Calculated properties

Crystal, Space group, Case, Functional, Result
MgTb₂Ge₂, P4/mbm, -, r²SCAN, heat of formation -0.9 eV atom⁻¹
MgZrO3, R-3, -, DD-r2SCANH with spin-orbit coupling, theoretical bandgap energy 7.4 eV
Be₇ZnCd₂₄Se₃₂, P4̄3m, -, r2SCAN+rVV10, V/N 25 Å3/atom
MgZn2-type Au₂K, -, (0001) surface plane, the study of adsorption in HSE06 (starting from r2SCAN's structures), H adsorption energy (HSE06) -0.40 eV